Computed values

## AuBi₂Cu₅Sn₄ [Cm, monoclinic]
PET-OMAD-S (machine-learned potential) results
bulk modulus: 83 GPa

## C₄GeSi₄Sn [R3m, rhombohedral]
SevenNet-0 (machine-learned potential) results
bulk modulus: 147 GPa

## Al3PAs2 [Imm2]
r²SCAN+rVV10 results
bulk modulus: 82 GPa

## Al₄MgS₈Zn [F4̄3m, cubic]
MACE-MPA-0 (machine-learned potential) results
bulk modulus: 91 GPa

## half-Heusler AsCoZr
MACE-MPA-0 (machine-learned potential) results
bulk modulus: 193 GPa

## zinc-blende GeSi [F4̄3m, cubic]
DFT-PBE results
bulk modulus: 75 GPa

## NiRuSi₄ [R3̄m, rhombohedral]
SevenNet-0 (machine-learned potential) results
bulk modulus: 140 GPa

## AlInS₃ [P6₃/mmc, hexagonal]
DFT (LDA) results
bulk modulus: 89 GPa

## Bi₂Tl [P6/mmm, hexagonal]
PET-OMAD-S (machine-learned potential) results
bulk modulus: 45 GPa

## AgNiZr₂ [P4/mmm, tetragonal]
EAM (force field) results
remark: doubtful: it relaxed to a cell whose proportions differ from the given one's by over 8%
bulk modulus: 118 GPa

## Au
revTPSS results
bulk modulus: 178 GPa
expt.: bulk modulus 165 GPa (typical value)

## HfMoN₂ [P3̄m1, trigonal]
DFT (LDA) results
bulk modulus: 330 GPa

## wurtzite AlSb
PET-OMat-S (machine-learned potential) results
bulk modulus: 47 GPa
expt.: AlSb (F-43m): bulk modulus 59.2 GPa (298 K, adiabatic)

## Ga₄PSb₃ [Pmm2, orthorhombic], on the lattice of In4PSb3
PET-OMAD-S (machine-learned potential) results
bulk modulus: 19 GPa

## GeSi7 [Pm]
GFN1-xTB (tight binding) results
bulk modulus: 82 GPa

## GeMg₂O₄Zn [P4mm, tetragonal]
SevenNet-l3i5 (machine-learned potential) results
bulk modulus: 40 GPa